When GeSiSn₂ (P4̄m2, no. 115) (at 2 GPa) is calculated with SOGGA (remark: doubtful: the gap is so narrow that the bands may be crossed or inverted), the computed band gap is 0.1 eV. We ran HSE06 hybrid DFT on intermetallic La₂PtAl₃ (R3̄m, no. 166) (at 2 GPa) and found that its computed band gap is 0.0 eV. We ran DFT-LDA on AlAs₂B (P4̄m2, no. 115) (ε_biax = -3% in the (100) plane) (remark: doubtful: the gap is so narrow that the bands may be crossed or inverted) and found that its computed band gap is 0.1 eV. When intermetallic Zr₃In (P6₃/mmc, no. 194) is calculated with AM05, the computed band gap is 0.0 eV. When In₂GaAlP₄ (indium gallium aluminum phosphide) (Cm, no. 8) (ε_biax = -2.4% in the (100) plane) is calculated with DFT (PBEsol), the computed band gap is 1.0 eV. Experiment gives unstrained Al0.25Ga0.25In0.5P (alloy, F-43m) a band gap of 2.25 eV (disordered alloy, at direct-indirect crossover composition). When AsCdGaSe (R3m, no. 160) (constrained to the CdInAsSe lattice) is calculated with DFT-LDA, the computed band gap is 0.0 eV. When Ga2PAs (Pmn21) is calculated with WC, the computed band gap is 1.0 eV. Experiment gives GaP0.5As0.5 (alloy, F-43m) a band gap of 2.05 eV. We ran PBEsol+D3 on As₃In₅O₂S (Pmm2, no. 25) and found that its computed band gap is 0.0 eV. We ran HSE03 on BBi₅Ga₃In (R3m, no. 160) and found that its computed band gap is 0.0 eV. We ran HSE06 hybrid DFT on AlB₆N₄P₃ (R3m, no. 160) (ε_biax = +3% in the (0001) plane) and found that its computed band gap is 0.9 eV. We ran AM05 on AsB₂P (I4̄2d, no. 122) (ε_biax = +1.6% in the (100) plane) and found that its computed band gap is 0.9 eV. We ran r²SCAN+D3(BJ) on YSeF (P4/nmm) and found that its computed band gap is 1.4 eV. When PNO (I212121) (+1.6% uniaxial strain along [100]) is calculated with HSE06 hybrid DFT, the computed band gap is 6.8 eV. When TiMo₂TaSi₄ (titanium molybdenum tantalum silicide) (Pmm2, no. 25) (-1.5% [010] uniaxial strain) is calculated with r2SCAN meta-GGA, the computed band gap is 0.0 eV. We ran DD-PBE0 on O₉PbSi₄ (C2, no. 5) and found that its computed band gap is 6.1 eV. We ran HSE03 on Nb2Mo (P4/mmm) and found that its computed band gap is 0.0 eV. When C40 tantalum digermanide (at 5 GPa) is calculated with r²SCAN+SOC, the computed band gap is 0.0 eV. As measured, TaGe2 (C40, P6222) at ambient pressure has a band gap of 0 eV (a metal, no gap). When WNbGeSi3 (Cm) is calculated with HSE06 hybrid DFT, the computed band gap is 0.0 eV. When SnGeSi4 (P3m1) (at 2 GPa) is calculated with HSE06 hybrid DFT, the computed band gap is 0.6 eV. When CuInI₄ (copper indium iodide) (I4̄, no. 82) is calculated with HSE06 hybrid DFT, the computed band gap is 2.4 eV. When MgHfN₂ (magnesium hafnium nitride) (I4₁/amd, no. 141) is calculated with M11-L, the computed band gap is 1.3 eV. We ran DD-RSH-CAM on PN2F5 (P1) and found that its computed band gap is 15.6 eV. We ran r2SCAN meta-GGA on intermetallic V₄CuZn (P4/mmm, no. 123) and found that its computed band gap is 0.0 eV. We ran HSE06 hybrid DFT on Al₃As₃GaSb (Cm, no. 8) and found that its computed band gap is 1.5 eV.